[BLYP] chalcopyrite copper aluminum diselenide: theoretical Eg = 0.67 eV; vs measured: band gap 2.67 eV (chalcopyrite)
[HSE06 with spin-orbit coupling] rock-salt lithium chloride (space group No. 225), on the r2SCAN structure: theoretical Eg = 7.74 eV; vs measured: band gap 9.5 eV (NaCl structure, approximate value)
[rVV10] marcasite-type RuP2 (space group Pnnm): theoretical Eg = 0.50 eV; vs measured: optical gap 1.0 eV (ceramic, 298 K, approximate, sintered, diffuse reflectance)
[revPBE+D3] cubic perovskite BTO: theoretical Eg = 1.85 eV; vs measured: band gap 3.41 eV (thermal gap from high-temperature equilibrium conductivity (above 600 C), conductivity minimum vs PO2)